compound	space group	functional	result
PdCuC	P-1	r²SCAN	magnetic moment 0.00 μB/atom
ZnCO3·5H2O	P-1, no. 2	r2SCAN+rVV10	formation energy -1.18 eV/atom